Calculated properties

Formula	Space group	Case	Method	Remark	Result
Cd4SnS4Se	Cm, #8	-	PBEsol	-	density of states within about 0.4 eV of the Fermi level 0.103 states/eV per atom
Ti4AgAl5	P4/mmm, #123	neutral Ti vacancy (site 2 of 2), 40-atom simulation cell	r2SCAN	-	density of states within about 0.4 eV of the Fermi level 0.625 states/eV per atom
Ti3Cu2O	P4132, #213	Mn on the Cu site, 1 in every 8 substituted	TM	-	density of states within about 0.4 eV of the Fermi level 0.924 states/eV per atom; spin polarisation near the Fermi level 2.36 %; net spin moment of the cell 0.632 μB; largest spin moment on one atom 2.804 μB
Zn	R-3m	Cd substituting for Zn (site 1 of 2), 3.7% Cd	HISS	doubtful: the result may owe much to the strain of another method's geometry	density of states within about 0.4 eV of the Fermi level 0.171 states/eV per atom
AuCu2In	I-4m2	-	HISS	-	density of states within about 0.4 eV of the Fermi level 0.225 states/eV per atom
Ga2Al4N3As3	P3m1	neutral Ga vacancy (4-fold site), 36-atom cell	LDA	-	density of states within about 0.4 eV of the Fermi level 0.131 states/eV per atom
Zr6PtGe2	P31m, #157	neutral Pt-on-Ge antisite defect, 27-atom simulation cell	TM	-	density of states within about 0.4 eV of the Fermi level 0.991 states/eV per atom
NiSe2	I41/amd	-	PBEsol	-	density of states within about 0.4 eV of the Fermi level 0.518 states/eV per atom
La3Pt3InSn2	Amm2, #38	-	HSE12s	-	density of states within about 0.4 eV of the Fermi level 0.332 states/eV per atom
Sr3La3ScSe8	R-3m, #166	-	AM05	-	density of states within about 0.4 eV of the Fermi level 0.378 states/eV per atom
Ta2MoN3	P-6m2, #187	C on the N site (next to 6 Ta), 1 in every 12 substituted	r2SCAN	-	density of states within about 0.4 eV of the Fermi level 0.272 states/eV per atom
Ti5VAg8	Cmmm, #65	-	PBEsol	not the ground state	density of states within about 0.4 eV of the Fermi level 0.720 states/eV per atom; spin polarisation near the Fermi level 15.07 %; largest spin moment on one atom 1.951 μB
MnNiGe	Pnma, #62	-	r2SCAN	-	density of states within about 0.4 eV of the Fermi level 0.428 states/eV per atom; spin polarisation near the Fermi level -14.55 %; largest spin moment on one atom 3.592 μB
CaNi3Al2	P6/mmm	neutral Ca vacancy, 36-atom cell	LDA	-	density of states within about 0.4 eV of the Fermi level 0.493 states/eV per atom
WMo5C3	Cm, #8	neutral Mo vacancy (site 4 of 5), 36-atom simulation cell	PBEsol	-	density of states within about 0.4 eV of the Fermi level 0.490 states/eV per atom
Ti2MoNi	Fm-3m	-	r2SCAN	-	density of states within about 0.4 eV of the Fermi level 0.610 states/eV per atom
SrPtAu11	P-1	-	vdW-DF-cx	-	density of states within about 0.4 eV of the Fermi level 0.284 states/eV per atom
ordered LaPt2Ga1.5Al0.5	P-4m2, #115	neutral Pt-on-Ga antisite defect (4-fold site), 30-atom simulation cell	r2SCAN	-	density of states within about 0.4 eV of the Fermi level 0.598 states/eV per atom
Ni3S4	I41/amd, #141	Cr on the Ni site (4-fold site), 1 in every 12 substituted	r2SCAN	-	density of states within about 0.4 eV of the Fermi level 0.588 states/eV per atom
Ta4AuSiC2	P-6m2	Cu substituting for Au, 1 in 4	HISS	-	density of states within about 0.4 eV of the Fermi level 0.317 states/eV per atom
Y3Rh2AuIn3	P31m, #157	neutral Au-on-Rh antisite defect, 27-atom simulation cell	TPSS	-	density of states within about 0.4 eV of the Fermi level 0.618 states/eV per atom
Ti2AlC MAX phase	-	W on the Ti site, 1 in every 16 substituted	PBEsol	-	density of states within about 0.4 eV of the Fermi level 0.395 states/eV per atom
Ga4AlN2P3	R3m, #160	Si on the Ga site (site 3 of 4), 1 in every 12 substituted	r2SCAN+SOC	-	density of states within about 0.4 eV of the Fermi level 0.116 states/eV per atom
ScNi4Au	F-43m	-	HISS	-	density of states within about 0.4 eV of the Fermi level 0.458 states/eV per atom
SrAu10Zn2	P-1	neutral Zn interstitial, 26-atom cell	r2SCAN	-	density of states within about 0.4 eV of the Fermi level 0.272 states/eV per atom
Mn2RhSe4	P1, #1	neutral Se vacancy (next to 4 Mn and 1 Rh), 35-atom simulation cell	r2SCAN	-	density of states within about 0.4 eV of the Fermi level 0.316 states/eV per atom; spin polarisation near the Fermi level -35.32 %; net spin moment of the cell 2.905 μB; largest spin moment on one atom 4.358 μB
Hf5TiN5	C2/m, #12	-	PBEsol	-	density of states within about 0.4 eV of the Fermi level 0.388 states/eV per atom
Pt8GaCu7	C2/m, #12	near configuration	HSE06	-	density of states within about 0.4 eV of the Fermi level 0.329 states/eV per atom
Ca2AuAg	Fm-3m, #225	Pb on the Au site, 1 in every 8 substituted	PBEsol	-	density of states within about 0.4 eV of the Fermi level 0.576 states/eV per atom
Fe3CuSb12	R-3, #148	neutral Fe vacancy, 32-atom simulation cell	PBEsol	-	density of states within about 0.4 eV of the Fermi level 0.581 states/eV per atom; largest spin moment on one atom 0.000 μB
TiPd5Si	P4/mmm, #123	neutral Pd self-interstitial, 28-atom simulation cell	HSE06	-	density of states within about 0.4 eV of the Fermi level 0.209 states/eV per atom
VMnFeCo	F-43m, #216	neutral Co vacancy, 32-atom simulation cell	LDA	doubtful	density of states within about 0.4 eV of the Fermi level 0.914 states/eV per atom; spin polarisation near the Fermi level -27.37 %; net spin moment of the cell 36.44 μB; largest spin moment on one atom 2.287 μB